the gas-phase reaction Hf(CH3O)(MeCp)2(CH3) + Si(NH2)4 → Hf(NHSi(NH2)3)(CH3O)(MeCp)(CH3) + MeCpH, second reactant: a molecular model of an amino group; surface modeled: silicon nitride; MeCpH: 1-methylcyclopentadiene; transition-state theory with Eckart tunneling on ωB97M-V//ωB97X-D3(BJ) (remark: not checked against measurements; another of the model's groups binds in the highest saddle, which may lie too low); base-10 logarithm of the limiting high-pressure rate constant k∞ in cm³ molecule⁻¹ s⁻¹ at 100 °C: -28.6; base-10 logarithm of the limiting high-pressure rate constant k∞ in cm³ molecule⁻¹ s⁻¹ at 200 °C: -26.2; base-10 logarithm of the limiting high-pressure rate constant k∞ in cm³ molecule⁻¹ s⁻¹ at 300 °C: -24.6; base-10 logarithm of the limiting high-pressure rate constant k∞ in cm³ molecule⁻¹ s⁻¹ at 400 °C: -23.4
gas-phase dissociative ionization e⁻ + Ti(OMe)4(OH2) → Ti(OMe)3(OH2)⁺ + OCH3 + 2 e⁻; B2GP-PLYP-D3(BJ)//ωB97X-D3(BJ) (remark: not checked against measurements); 0 K thermochemical threshold energy: 9.13 eV
Li-Hf co-doped wurtzite GaN with 12.5% Li and 25% Hf on the cation sites, unstressed, disorder represented by a single Ga30Hf12Li6N48 quasirandom cell; DFT-PBEsol (remark: not checked against measurements); squared thickness-mode coupling factor k_t²: 24.8 %
amorphous Al2O3 surface with an OH density of 7.2 nm⁻², dicarbonyl(methylcyclopentadienyl)(nitrosyl)molybdenum adsorbed on a full inhibitor layer of bis(dimethylamino)dimethylsilane (bound by SiMe2(NMe2)2 + H* → SiC4H12N* + C2H7N; 1.8 per nm²), surface cell area 1.11 nm²; HSE06-D3(BJ)//r2SCAN+rVV10 (remark: not checked against measurements; one patch of a glass that a learned potential made; the slab has a lower form); adsorption energy for molecular (undissociated) adsorption, negative if favorable: -0.67 eV
surface-bound HBr on silicon-terminated C54-TiSi2(111); detailed balance with unit sticking on r2SCAN+rVV10//rev-vdW-DF2 (remark: the same calculation in rev-vdW-DF2 missed its lab check on binding energies); log10 of the rate constant for desorption in s⁻¹ at 200 °C: 11.9; log10 of the rate constant for desorption in s⁻¹ at 300 °C: 12.3; log10 of the rate constant for desorption in s⁻¹ at 400 °C: 12.5
gas-phase reaction CdEt → Cd + Et; a collision-limit estimate on ωB97M(2)//PBE0-D3(BJ) (remark: not checked against measurements); upper-bound log10 k(p→∞) at 200 °C, with k in s⁻¹: 12.8
O2* decomposition into 2 O* over O-covered, Si-terminated tetragonal MoSi2(112) (7.3 O/nm² before reaction), supercell area of 1.24 nm²; rev-vdW-DF2 (remark: this method missed its lab check on clean surfaces' barriers; the layer has a lower arrangement that the search missed; the surface itself rearranges; counts from the reactant's rearranged layer; the top may be too high, as its layer is in a higher form than the reactant's; may include a further rebuilding of the surface; any barrier to entering the layer is left out); apparent activation energy relative to the gas-phase reactant: -3.13 eV
aq. H2O2 oxidation of In(OH)2(H2O)-NH2 (In-N bond, InN cluster model), 1 M etchant, +3 explicit H2O, multi-step oxidation; ωB97M-V/SMD//B3LYP-D4 (remark: this method missed its lab check; the change with temperature is unreliable; probably too high, as this functional overestimates saddles with a long O-O bond; the metal has fewer neighbors than in many solids, so may react far more easily than its film; the metal may hold too few waters; ωB97M-V's barriers on metals are below measured ones); free energy of activation ΔG_act (80 °C, max. rise from reactants or any prior minimum): 145.1 kJ mol⁻¹; lg(k/s⁻¹) per bond from Eyring theory at 80 °C and c(etchant) = 1 mol/L: -8.6
β-Si3N4(0001) slab with 6.0 NH2 and 6.0 NH surface sites per nm², reaction N-SiH2(NEt2)* + N → N-SiH2(NEtCHMe)* + NH (hydrogen abstraction by a radical; following N-H* + SiH2(NEt2)2 → N-SiH2(NEt2)* + HNEt2; the grafted Si is bonded to one NH of the surface), cell area 1.50 nm²; r2SCAN+rVV10 (remark: not checked against measurements; no other adsorption site was searched); binding energy of the reactant to the surface (negative if bound): -0.02 eV
In-Ga-Zn oxide (amorphous, 1:3:6 metal atomic ratio), Ga atom (neighbours O at 1.80, 1.83, 1.88 and 1.90 Å; nearest metal Zn at 3.11 Å; 4.53 Å from the defect) at an O vacancy (charge +1; the missing O was bonded to 1 Ga and 3 Zn; nearest metals Zn at 1.7 Å, Zn at 2.0 Å, Zn at 2.6 Å, Ga at 2.7 Å and Ga at 3.4 Å); HSE06 on r2SCAN geometries (remark: a learned potential made the glass; this form is never the stable one in HSE06); l = 0 component of the spin population in the atom's PAW augmentation sphere: 0.002 electrons; p contribution to the atom's net spin in its projector augmented-wave (PAW) sphere: 0.003 electrons; spin-up minus spin-down d occupation in the atom's PAW sphere: 0.001 electrons
vacuum-separated Hf0.5Zr0.5O2 (112) slab containing 6 cation planes and constructed from the tetragonal structure (space group P42/nmc), Miller indices referred to a 3.6 × 3.6 × 5.2 Å cell, alternating Hf and Zr planes, clean surface; r2SCAN+rVV10 (remark: not checked against measurements; the film left that phase as it relaxed, and what it became depends on the search); interlayer spacing between cation layers 1 and 2 (numbered from the surface, averaged over both faces): 1.285 Å; interlayer spacing between cation layers 2 and 3 (numbered from the surface, averaged over both faces): 2.255 Å; interlayer spacing between cation layers 3 and 4 (numbered from the surface, averaged over both faces): 1.429 Å
polar orthorhombic (Pca21) ZrO2 with La on 12.5% of the cation sites, Si on 6.25% of the cation sites and compensating vacancies on 3.12% of the O sites, stress-free, one quasi-random Zr26La4Si2O62 cell, uniform polarization reversal through the tetragonal structure; r2SCAN+rVV10 (remark: not checked against measurements; the polar phase is strongly distorted; the tetragonal structure is distorted; the reversed state isn't stable); barrier for reaching the tetragonal structure: 6.5 meV per formula unit
silicon-I, As_Si-Cl_i, lowest formation energy configuration for each q; DD-r2SCAN (remark: the pair may not be bound); defect relaxation volume in charge state +2 at EF = E_VBM: 23.4 Å³; V_rel (q = +2, EF = CBM): 18.0 Å³; lower bound over defect orientations of the formation energy change per unit tensile biaxial strain in the (001) plane, charge +2, Fermi level at VBM: -184 meV/%; maximum dE_f/dε over defect orientations for biaxial tensile strain in the (001) plane, q = +2, EF at the VBM: -182 meV/%; lowest slope of formation energy vs. tensile strain among defect orientations, uniaxial stress along [110], charge +2, Fermi level at the valence band maximum: -166 meV/%; formation energy change per unit tensile strain under [110] uniaxial stress, highest value over orientations, q = +2, EF at the valence band maximum: -4 meV/%
the reaction Ir(acac)* + H* → Ir* + Hacac* on Ir(211), Hacac: acetylacetone (enol), acac: acetylacetonate; r2SCAN+rVV10//rev-vdW-DF2 (remark: the same calculation in rev-vdW-DF2 missed its lab check; a much lower path may exist; DFT didn't follow the whole path); transition-state energy relative to the separately adsorbed reactants: 1.41 eV
Ag diffusion along the Σ5 (210)[001] symmetric tilt grain boundary in fcc Cu; DFT-PBEsol (remark: the same calculation in r2SCAN missed its lab check); segregation energy, E_seg, with respect to the most stable bulk site in Cu (negative for attraction): -0.56 eV
amorphous InGaZnO4 of low density (4.75 g/cm³), Zn atom (neighbours O at 1.86, 1.87 and 1.94 Å; nearest metal Zn at 3.07 Å; 2.03 Å from the defect) at an O vacancy (charge +2; the missing O was bonded to 1 In and 3 Zn; nearest metals In at 2.0 Å, Zn at 2.0 Å, Zn at 2.3 Å, Zn at 3.1 Å and Zn at 3.2 Å); LAK on r2SCAN geometries (remark: such values missed their lab check; a learned potential made the glass); C_Q(⁶⁷Zn): 58.0 MHz; EFG tensor asymmetry: 0.30